Computed values

r2SCAN run on Y2Se2Te (Immm) finished: energy of formation = -2.0 eV per atom
PBEsol run on MnFe6Ga (P-6m2) (remark: doubtful) finished: energy of formation = 0.0 eV per atom